Simulation summary

With transition-state theory with Eckart tunneling on PBE0-D3(BJ)//ωB97X-D3(BJ), we obtain for the gas-phase silylation AlCl3 + Si2H6 → Al(SiH3)Cl2 + SiH3Cl (remark: not checked against measurements; part of the path wasn't followed, so the barrier may be higher) a log₁₀ of the rate coefficient in cm³ molecule⁻¹ s⁻¹ at 100 °C in the high-pressure limit of -29.0, a log₁₀ of the rate coefficient in cm³ molecule⁻¹ s⁻¹ at 200 °C in the high-pressure limit of -25.8, a log₁₀ of the rate coefficient in cm³ molecule⁻¹ s⁻¹ at 300 °C in the high-pressure limit of -23.8 and a log₁₀ of the rate coefficient in cm³ molecule⁻¹ s⁻¹ at 400 °C in the high-pressure limit of -22.3.
Calculations on the gas-phase silylation Ir(acac)(CO)2 + SiHCl3 → Ir(SiCl3)(CO)2 + Hacac (Hacac: acetylacetone (enol), acac: acetylacetonate) with transition-state theory with Eckart tunneling on ωB97M-V//ωB97X-D3(BJ) (remark: not checked against measurements) yield a log₁₀ of the rate coefficient in cm³ molecule⁻¹ s⁻¹ at 100 °C in the high-pressure limit of -25.5, a log₁₀ of the rate coefficient in cm³ molecule⁻¹ s⁻¹ at 200 °C in the high-pressure limit of -23.2, a log₁₀ of the rate coefficient in cm³ molecule⁻¹ s⁻¹ at 300 °C in the high-pressure limit of -21.7 and a log₁₀ of the rate coefficient in cm³ molecule⁻¹ s⁻¹ at 400 °C in the high-pressure limit of -20.6.
Calculations on the gas-phase ligand exchange Ru(C2H5)Cp(CO)2 + SiH2Cl2 → RuHCp(CO)2 + SiHCl2CH2CH3 with transition-state theory with Eckart tunneling on ωB97M-V//ωB97X-D3(BJ) (remark: not checked against measurements; part of the path wasn't followed, so the barrier may be higher) yield a log₁₀ of the rate coefficient in cm³ molecule⁻¹ s⁻¹ at 100 °C in the high-pressure limit of -40.1, a log₁₀ of the rate coefficient in cm³ molecule⁻¹ s⁻¹ at 200 °C in the high-pressure limit of -35.0, a log₁₀ of the rate coefficient in cm³ molecule⁻¹ s⁻¹ at 300 °C in the high-pressure limit of -31.6 and a log₁₀ of the rate coefficient in cm³ molecule⁻¹ s⁻¹ at 400 °C in the high-pressure limit of -29.2.
With transition-state theory with Eckart tunneling on PW6B95-D3(BJ)//ωB97X-D3(BJ), we obtain for the gas-phase protolysis Ru(C2H5)Cp(CO)2 + CH3CH(CH3)OH → Ru(CH3CH(CH3)O)Cp(CO)2 + C2H6 (remark: the same calculation in ωB97M-V missed its lab check on rates) a log₁₀ of the rate coefficient in cm³ molecule⁻¹ s⁻¹ at 100 °C in the high-pressure limit of -44.9, a log₁₀ of the rate coefficient in cm³ molecule⁻¹ s⁻¹ at 200 °C in the high-pressure limit of -38.9, a log₁₀ of the rate coefficient in cm³ molecule⁻¹ s⁻¹ at 300 °C in the high-pressure limit of -34.9 and a log₁₀ of the rate coefficient in cm³ molecule⁻¹ s⁻¹ at 400 °C in the high-pressure limit of -32.0.
With transition-state theory with Eckart tunneling on ωB97M-V//ωB97X-D3(BJ), we obtain for the gas-phase insertion SiHCl3 + SiH2 → SiH3SiCl3 (remark: this method missed its lab check on rates; part of the path wasn't followed, so the barrier may be higher; overstated, as the saddle lies below the reactants; may be far slower at low pressure) a log₁₀ of the rate coefficient in cm³ molecule⁻¹ s⁻¹ at 100 °C in the high-pressure limit of -11.2, a log₁₀ of the rate coefficient in cm³ molecule⁻¹ s⁻¹ at 200 °C in the high-pressure limit of -11.6, a log₁₀ of the rate coefficient in cm³ molecule⁻¹ s⁻¹ at 300 °C in the high-pressure limit of -11.8 and a log₁₀ of the rate coefficient in cm³ molecule⁻¹ s⁻¹ at 400 °C in the high-pressure limit of -12.0.
Calculations on the gas-phase protolysis SiCl(CH3)3 + CH3OH → Si(CH3)3(OCH3) + HCl with transition-state theory with Eckart tunneling on PW6B95-D3(BJ)//ωB97X-D3(BJ) (remark: the same calculation in ωB97M-V missed its lab check on rates) yield a log₁₀ of the rate coefficient in cm³ molecule⁻¹ s⁻¹ at 100 °C in the high-pressure limit of -28.2, a log₁₀ of the rate coefficient in cm³ molecule⁻¹ s⁻¹ at 200 °C in the high-pressure limit of -25.3, a log₁₀ of the rate coefficient in cm³ molecule⁻¹ s⁻¹ at 300 °C in the high-pressure limit of -23.4 and a log₁₀ of the rate coefficient in cm³ molecule⁻¹ s⁻¹ at 400 °C in the high-pressure limit of -22.1.
Calculations on the gas-phase reaction Hf(CH3O)(MeCp)2(CH3) + cyclo[OSiH2OSiH2] → Hf(OSiH2OSiH2CH3)(CH3O)(MeCp)2 (second reactant: a molecular model of a siloxane ring of two Si; surface modeled: silica) with transition-state theory with Eckart tunneling on ωB97M-V//ωB97X-D3(BJ) (remark: not checked against measurements) yield a log₁₀ of the rate coefficient in cm³ molecule⁻¹ s⁻¹ at 100 °C in the high-pressure limit of -19.5, a log₁₀ of the rate coefficient in cm³ molecule⁻¹ s⁻¹ at 200 °C in the high-pressure limit of -18.7, a log₁₀ of the rate coefficient in cm³ molecule⁻¹ s⁻¹ at 300 °C in the high-pressure limit of -18.2 and a log₁₀ of the rate coefficient in cm³ molecule⁻¹ s⁻¹ at 400 °C in the high-pressure limit of -17.8.
With transition-state theory with Eckart tunneling on r²SCAN-D4//ωB97X-D3(BJ), we obtain for the gas-phase reaction Si(CH3)3(OCH3) + Si(NH2)4 → Si(CH3)3(NHSi(NH2)3) + CH3OH (second reactant: a molecular model of an amino group; surface modeled: silicon nitride) (remark: not checked against measurements) a log₁₀ of the rate coefficient in cm³ molecule⁻¹ s⁻¹ at 100 °C in the high-pressure limit of -33.9, a log₁₀ of the rate coefficient in cm³ molecule⁻¹ s⁻¹ at 200 °C in the high-pressure limit of -30.1, a log₁₀ of the rate coefficient in cm³ molecule⁻¹ s⁻¹ at 300 °C in the high-pressure limit of -27.5 and a log₁₀ of the rate coefficient in cm³ molecule⁻¹ s⁻¹ at 400 °C in the high-pressure limit of -25.8.